Computed values

HSE06 predicts that the (001) NiAl$_{12}$ surface in Im-3 (t$_{film}$ = 7.5 Å) (remark: doubtful) has an electronic density of states near the Fermi level (within about 0.2 eV) of 0.303 states/eV per atom.
PET-MAD-S 1.6 (machine-learned potential) predicts that MgTi$_{2}$Sn in P4/mmm has an elastic modulus C$_{44}$ of 70.42 GPa and a Poisson's ratio (Hill) of 0.250.
HSE12s predicts that a (100) thin film of Ir$_{4}$Al (roughly 9 Å in thickness, a {310} face of the cubic parent, outermost iridium substituted with copper) has a calculated band gap of 0.00 eV.
PET-OMAD-S (machine-learned potential) predicts that Sr2Ir2Sn in C2/c has a lowest zone-center optical phonon frequency (negative if imaginary) of 64.93 cm⁻¹.
LDA predicts that the (110) Mg$_{2}$Nb$_{2}$O$_{7}$ surface in C2/m (t$_{film}$ = 15.5 Å) has a conduction band minimum below the vacuum level of 4.61 eV.
PET-OMat-S (machine-learned potential) predicts that Zr$_{4}$Ru$_{3}$PtGe$_{4}$ in Pm has a bulk elastic modulus of 164 GPa.
GGA-PBEsol gives copper replacing silver ($\mathrm{Cu_{Ag}}$) (site 3 of 4) in Ag$_{9}$ZnAl$_{2}$ in P4/mmm (on 1 of 18 sublattice sites) an electronic density of states near the Fermi level (within about 0.4 eV) of 0.290 states/eV per atom.
HISS predicts that the (100) AcHO$_{2}$ surface in P2$_{1}$ (t$_{film}$ = 8.5 Å) has a conduction band minimum below the vacuum level of 0.95 eV.
HSE06 gives a freestanding sheet of NiS$_{2}$ a conduction band minimum below the vacuum level of 3.79 eV.
MACE-MPA-0 (machine-learned potential) predicts that CoIr$_{3}$In$_{8}$ in P422 has a ΔH$_{f}$ of -0.13 eV per atom.
r²SCAN predicts that the neutral phosphorus vacancy ($\mathrm{V_{P}}$) (site 3 of 4) in In$_{5}$AlP$_{6}$ in Pmm2 (24-atom supercell) (remark: doubtful: the moment doesn't fit the electron count, so bands are partly filled on this k-mesh) has a calculated maximum gap around the Fermi energy of 0.399 eV and a calculated E$_{LUMO}$ − E$_{HOMO}$ of 0.000 eV.
r2SCAN+SOC gives gallium replacing silicon ($\mathrm{Ga_{Si}}$) (site 2 of 2) in ordered Ti$_{5}$Ge$_{1.5}$Si$_{1.5}$ in Amm2 (on 1 of 6 sublattice sites) (remark: doubtful: it includes the strain energy of another functional's geometry) a substitution energy of 0.76 eV.
r²SCAN gives Ge$_{7}$C in P-43m a bulk elastic modulus of 85 GPa.
r²SCAN predicts that CdAlSbSe in R3m has a ΔH$_{f}$ of -0.55 eV per atom.
HSE06 gives the neutral calcium vacancy ($\mathrm{V_{Ca}}$) (10-fold site) in Ca$_{5}$Ag in C2/m (36-atom supercell) an electronic density of states near the Fermi level (within about 0.4 eV) of 0.826 states/eV per atom.
vdW-DF-cx predicts that Ir substituting for Nb in fergusonite LaNbO4 in C2/c (1 in 4) (remark: doubtful: it includes the strain energy of another functional's geometry) has a substitution energy of 8.75 eV.